When a single Cu impurity in OSG (SiCOH) with a CH3/Si ratio of 1 (charge -1, mean over cells' lowest sites) is calculated with r2SCAN (remark: this method missed its lab check; the glass is a bond-switching model), the d_min(Cu–X), X = any neighbouring atom is 1.65 Å.

We ran LAK on r2SCAN geometries on an O atom (bonded to 2 Ga and 1 Zn; 3.53 Å from the defect) at interstitial H (charge -1; as a hydroxyl; nearest metals Ga at 2.4 Å, Zn at 2.6 Å, In at 3.0 Å, Ga at 3.1 Å and Zn at 3.3 Å) in amorphous phase of In-Ga-Zn-O with 1:3:2 cation stoichiometry (remark: such values missed their lab check; a learned potential made the glass; metals trap two of the electrons, and in HSE06 such forms are almost never as stable as charge +1; includes a lasting rearrangement of the glass) and found that its ¹⁷O quadrupole coupling C_Q (eQV_zz/h) is 5.44 MHz.

We ran PBEsol + Boltzmann transport with a constant mean free path on AlPt₃ (I4/mcm) (r2SCAN structure) (remark: not checked against measurements; the lattice has imaginary phonons at 295 K in one or more functionals) and found that its transverse orbital magnetoresistance Δρ/ρ at Bλ = 100 T nm (averaged over three axes) is 1.4 %, its transverse orbital magnetoresistance Δρ/ρ at Bλ = 1000 T nm (averaged over three axes) is 31 %, its orbital Δρ_∥/ρ_0 averaged over three axes at Bℓ = 100 T·nm is 0.74 % and its orbital Δρ_∥/ρ_0 averaged over three axes at Bℓ = 1000 T·nm is 18 %.

When Y-substituted perovskite SrTiO₃ (1 Y_Ti + 1 H_i per 8 f.u.) (lowest arrangement found, stress-free, space group P1, pseudocubic axes a ≤ b ≤ c) is calculated with r2SCAN+rVV10 (remark: not checked against measurements; the cell is polar, so this may be a frozen ferroelectric's response; omits the quantum motion that keeps real SrTiO3 non-polar; includes local shifts around the defects), the ionic polarization calculated from formal charges is 21.1 μC/cm².

When NiP (Pbca) (r2SCAN structure, axes a < c < b) is calculated with HSE06 + Boltzmann transport with a constant mean free path (remark: not checked against measurements), the transverse orbital magnetoresistance Δρ/ρ at Bλ = 100 T nm (averaged over three axes) is 1.3 %, the transverse orbital magnetoresistance Δρ/ρ at Bλ = 1000 T nm (averaged over three axes) is 62 %, the orbital Δρ_∥/ρ_0 averaged over three axes at Bℓ = 100 T·nm is 0.33 % and the orbital Δρ_∥/ρ_0 averaged over three axes at Bℓ = 1000 T·nm is 7.5 %.

We ran HISS on an As dangling bond with mixed Al/Ga/In back bonds (one of each) near the As-terminated In$_{0.5}$Ga$_{0.5}$As(001)/Al$_2$O$_3$ interface (1.0 Å into the In0.5Ga0.5As from interface 2, the lower As-terminated (001) face of In0.5Ga0.5As against Al2O3, total charge 0, reaction: As• + H2 → As-H + H) (remark: one path at one site in one model; the dangling bond's spin starts on another atom; the released atom ends up bonded, not free; not checked against measurements) and found that its activation energy of the forward reaction is 0.97 eV, its E_a,rev is 0.25 eV and its reaction energy ΔE_r (E_FS − E_IS) is 0.72 eV.

We ran r2SCAN ΔSCF on r2SCAN+rVV10 geometries on a surface Mo atom (bonded to O and 10 Mo, and to F of the adsorbate; 1.1 Å below the adsorbate-free surface's top heavy atom; one of 4 alike) beside reacted SF6 (split into F3S (on O) and 3 × F (on Mo)) on Mo(110) surface with a 1/2 ML (2×1) oxygen overlayer in threefold sites (coverage 0.89 per nm²) (remark: its lab check passed, but had no case like this; other products may be lower) and found that its Mo 3d5/2 BE (vs. E_F, one-point calibration to experiment) is 228.33 eV, its ΔE_B(Mo 3d5/2) relative to the substrate line is 0.44 eV, its Mo 3d5/2 CLS in the initial-state approximation, relative to the substrate peak is 0.49 eV and its Mo 3d5/2 final-state shift vs. the substrate line is -0.05 eV.

When a free-standing (011) slab of polar orthorhombic (Pca21) Hf₀.₅Zr₀.₅O₂ with 8 cation layers (polar axis c, Hf and Zr in alternate planes, at -3% biaxial strain, with 1 × (OH⁻ added on the positive face and H⁺ added on the negative face) per 35 Å² cell) is calculated with r2SCAN on r2SCAN+rVV10 geometries (remark: not checked against measurements; rough, as the bare film leaves this phase), the E_ads per charge pair put on the faces of the bare film by taking up H₂O (negative if favourable) is -0.664 eV.

We ran r2SCAN+rVV10 on one H2O molecule in a-InGaZnO₄ (remark: not checked against measurements; a learned potential made the glass; for the intact gas, which may also react with the glass) and found that its solution energy at the most stable site (relative to the free gas, negative if bound, median of 5 cells) is -0.83 eV and its solution energy E_sol including ZPE at the lowest-energy site (vs. the free gas, negative = bound, median of 5 cells) is -0.73 eV.

We ran PBE0-D3(BJ)//ωB97X-D3(BJ) on the reactant complex of the gas-phase reaction Hf(CH3)2Cp2 + Si(O)(OSiH3)2 → Hf(OSi(OSiH3)2(cyclo[CHCHCHCHCH]))(CH3)2Cp (singlet; second reactant: a molecular model of a silanone, which is an Si=O; surface modeled: silica) (remark: not checked against measurements) and found that its H(298 K) − ΣH(free reactants, 298 K) is -49.6 kJ mol⁻¹.

When the band of the Hf-Cl stretch of Cl bonded to Hf and Ru (2 modes per cell) at the reacting site after the step HfCl4 → HfCl3* + Cl* on bare Ru(0001) (1.0 nm² cell) is calculated with r2SCAN+rVV10 (remark: such values missed their lab check in r2SCAN+rVV10; the product may have lower forms), the minimum harmonic wavenumber among the band's modes is 310 cm-1 and the maximum harmonic wavenumber among the band's modes is 316 cm-1.

When one impact of a neutral 35 eV Ar atom on rearranged form of amorphous SiO2 with F (incident along the normal, on a line that passes 0.56 Å from F 1.4 Å below the top and 0.92 Å from Si 2.3 Å below the top, slab at 0 K) is calculated with r2SCAN molecular dynamics (remark: not checked against measurements; the total energy wasn't well conserved; one trajectory, not a mean; a learned potential made the glass), the kinetic energy of the scattered Ar is 0.35 eV and the Ar energy retention on reflection is 1.0 %.